1. Nb10C7 (C2/m): LDA volume per atom 12.5 A^3/atom
2. LuTaGe (P4/nmm): r²SCAN density ρ 11.83 g/cm3, E_hull (compound itself excluded from the hull) -12 meV per atom, energy of cohesion 6.05 eV per atom, electronic density of states at the Fermi level N(E_F) 0.36 per eV per atom
3. PdAsTe (P213), (100) face: r²SCAN (remark: on (100), O next to Pd, H to As) activation barrier E_a for H2O(ads) dissociation calculated with the r2SCAN functional 1.53 eV, activation barrier E_a for dissociative adsorption of H2O(g) calculated with the r2SCAN functional 1.31 eV, adsorption energy ΔE_ads of H2O dissociated into neighboring fragments, calculated with r2SCAN 1.01 eV, E_TS for H2O dissociation in r2SCAN 1.313 eV
4. defect chalcopyrite cadmium gallium telluride: r²SCAN (remark: no self-trapped carrier was found) hole self-trapping energy 0.00 eV
5. BaAuO2 (C2/m): DD-r2SCANH with spin-orbit coupling bandgap difference (lowest direct − fundamental, DD-r2SCANH) 0.22 eV
6. CsLaZnTe3 (Cmcm): r2SCAN+rVV10 computed VBM–CBM gap 1.93 eV; vs expt.: band gap 2.12 eV (orthorhombic, approximate)
7. Li2Sr2Zn15 (R-3m), (0001) face: r²SCAN molecular N2 adsorption energy (DFT, r2SCAN) -0.18 eV
8. Au2Al (Pnma), (210) face: r²SCAN surface energy per unit area 0.80 J/m²
9. Cd4TeS3 (I-42m), (102) face: r²SCAN surface energy per unit area 0.38 J/m²
10. NdHoZr2O7 (Imma): HSE (remark: 4f levels left out) computed VBM–CBM gap 4.65 eV
11. BaAu2SiSe4 (C2221): r2SCAN+rVV10 elastic shear modulus 13 GPa, elastic modulus 35 GPa
12. La2Ni2Ag (Cmmm), (010) face, nonmagnetic calculation: r²SCAN surface energy per unit area 0.82 J/m²